First-principles data

formula; system; method; remark; result
a-SiO2 with F at an areal density of 4.1 × 10¹⁴ cm⁻²; etch step (*O)2SiF2 + CHF3(g) → (*O)SiF3 + *OCHF2 (CHF3 breaking the Si-O back bond), cleavage of the 1.61 Å bond of the Si initially coordinated by F at 1.56 and 1.58 Å and O at 1.60 and 1.61 Å, cell area 1.45 nm²; r²SCAN+rVV10; "one patch of a glass that a learned potential made; one site of one small amorphous model; the surface is metastable, as it has a lower form"; "change in outward dipole moment per cell from the initial surface to the transition state 0.42 e Å; outward dipole moment of the cell with the products adsorbed, relative to the unreacted surface -0.13 e Å"
F-Si(100) surface (2×1, 1 F on each dimer atom); "etch step (*Ge)(*Si)(*SiF)SiF + HF(g) → (*Si)(*SiF)SiF2 + *GeH (HF breaking the Si-Ge back bond; Ge in place of one of the site's Si neighbours), in-plane cell area of 1.18 nm²"; r²SCAN+rVV10; -; "change in outward dipole moment per cell from the initial surface to the transition state 0.07 e Å; partial atomic charge (Hirshfeld) of the reacting Ge in the transition structure -0.07 e; partial atomic charge (Hirshfeld) of the reacting Si in the transition structure 0.25 e; partial atomic charge (Hirshfeld) of the reacting F in the transition structure -0.05 e; partial atomic charge (Hirshfeld) of the reacting H in the transition structure 0.11 e; outward dipole moment of the cell with the products adsorbed, relative to the unreacted surface -0.04 e Å"
fluorinated monoclinic ZrO2(-111), with 18.0 F per nm²; etch step *ZrF4 + *O + HF(g) + H2O(g) → *ZrF4-F + *O-H + H2O(g) (HF splitting its H-F bond over ZrF4 and O, with H2O as the proton's relay), at a site with one Zr that starts bonded to O at 1.97, O at 1.99, O at 2.24, F at 2.02, F at 2.07, F at 2.16 and F at 2.36 Å, 1.33 nm² cell; r²SCAN+rVV10; the surface is metastable, as it has a lower form; outward dipole difference per cell, μ_final − μ_initial, between the surfaces after and before the step, with any gaseous product desorbed -0.10 e Å
bare a-InGaZnO4; etch step COF2(g) → COF (on 1 Ga and 1 O) + F (on 2 Zn) (COF2 breaking its C-F bond), in-plane cell area of 1.16 nm²; r²SCAN+rVV10; "one patch of a glass that a learned potential made; the saddle covers only a later part of the step"; change in outward dipole moment per cell from the initial surface to the transition state -0.15 e Å
H-Ge(100) surface (2×1, 1 H on each dimer atom); etch step (*Ge)2(*GeH)GeH + H(g) → (*Ge)2GeH2 + *GeH• (H• breaking the Ge-Ge dimer bond), in-plane cell area of 1.28 nm²; r²SCAN+rVV10; -; outward dipole moment of the cell with the products adsorbed, relative to the unreacted surface -0.01 e Å
fluorinated β-Ga2O3(010), with 2.9 terminal F and 8.7 bridging F per nm²; etch step HBr(g) → Br (on 1 Ga) + H (on 1 O) (HBr splitting its H-Br bond, starting over Ga and O), in-plane cell area of 1.37 nm²; r²SCAN+rVV10; the surface is metastable, as it has a lower form; outward dipole moment of the cell with the products adsorbed, relative to the unreacted surface 0.00 e Å
bare (10-10) surface of AlN; etch step CHF3(g) → CF2 (near the surface, with no covalent bond to it) + F (on 1 Al) + H (on 1 N) (CHF3 breaking its C-F bond), in-plane cell area of 0.93 nm²; r²SCAN+rVV10; -; outward dipole moment of the cell with the products adsorbed, relative to the unreacted surface -0.13 e Å
Cl-passivated Si(001)-2×1; "reaction AsH3(g) + Cl* → AsH2* + HCl(g) (exchange with a surface group; the two bonds swap partners) at a surface Ge atom next to Si, simulation cell of area 2.36 nm²"; r²SCAN+rVV10; -; shift in the cell's dipole toward the vacuum after the step and purge of any gaseous product, referenced to the pre-step surface 0.19 e Å
GaN(10-10) with all top-layer Ga and N atoms singly terminated by NH2 and H, respectively; etch step *NH + HCl(g) → Cl (on 1 Ga) + *NH-H (HCl splitting its H-Cl bond), in-plane cell area of 0.99 nm²; r²SCAN+rVV10; the saddle covers only a later part of the step; change in outward dipole moment per cell from the initial surface to the transition state -0.39 e Å
(001)-oriented GaP (2×2 surface, H-covered); reaction InCH3(g) → InCH3* (adsorption of a growth species), one H on each dimer, 1.18 nm² cell; r²SCAN+rVV10; -; change in the cell's outward dipole (with the molecule adsorbed, from the slab before adsorption) -0.02 e Å
clean β-Si3N4(0001) surface; etch step CH3F(g) → CH3 (on 1 N) + F (on 1 Si) (CH3F breaking its C-F bond), in-plane cell area of 1.50 nm²; r²SCAN+rVV10; the surface is metastable, as it has a lower form; outward dipole moment of the cell with the products adsorbed, relative to the unreacted surface 0.15 e Å